Computed values

At the LAK with a full core hole on r2SCAN geometries level, an O atom (neighbours Zn at 1.87 Å (which has 4 O), Zn at 1.92 Å (4 O), In at 2.12 Å (5 O); 3.22 Å from the defect) at an O vacancy (charge +2; the missing O was bonded to 1 In, 1 Ga and 2 Zn; nearest metals Zn at 2.4 Å, Zn at 2.4 Å, Ga at 2.6 Å, Zn at 3.3 Å and Ga at 3.4 Å) in amorphous mixed oxide of indium, gallium and zinc in the atomic proportions 1:1:2 (spectrum broadened by 1 eV, photon energies calibrated using the experimental ZnO peak) (remark: such values missed their lab check; a learned potential made the glass; includes a lasting rearrangement of the glass) shows a photon energy at which the O K-edge absorption cross section first reaches 0.25 Mb of 531.12 eV, a centre of gravity of the oxygen K-edge X-ray absorption spectrum over 528–548 eV of 538.24 eV, a location of the 1st of 2 maxima in the O K-edge absorption cross-section of 534.6 eV and an E<sub>peak</sub> (O K-edge XAS, 2nd of 2 peaks) of 539.5 eV.
At the r2SCAN with half a core hole level, an O atom (neighbours In at 2.06 Å (which has 5 O), In at 2.15 Å (6 O), In at 2.17 Å (5 O)) in In<sub>2</sub>O<sub>3</sub> with an amorphous structure (defect-free, melt-quenched sample 4, broadened by 1 eV, energy scale aligned to the experimental peak of ZnO) (remark: such values missed their lab check; a learned potential made the glass) shows a photon energy at which the O K-edge absorption cross section first reaches 0.25 Mb of 530.44 eV, a centre of gravity of the oxygen K-edge X-ray absorption spectrum over 528–548 eV of 538.42 eV, a location of the 1st of 3 maxima in the O K-edge absorption cross-section of 532.7 eV, an E<sub>peak</sub> (O K-edge XAS, 2nd of 3 peaks) of 537.6 eV and an O K-edge XANES peak position (peak 3 of 3) of 541.6 eV.